DFT results

HSEsol gives BaNa4As2 (R-3m) a theoretical band-gap energy of 1.1 eV.
PBEsol predicts that the neutral point defect V_{Co} (next to 8 Co and 4 Pd) in Pd3Co5 (I4/mmm) (32-atom cell) has a mean radial shift ⟨Δr⟩ of the defect's first neighbours (negative if inward) of 0.023 Å and a largest displacement of a host atom of 0.072 Å.